Computed values

[r2SCAN+rVV10] KCr5Te8 in C2/m: ρλ product along the least favorable axis = 220 ×10⁻¹⁶ Ω m², charge-current spin polarization P_j = 99 %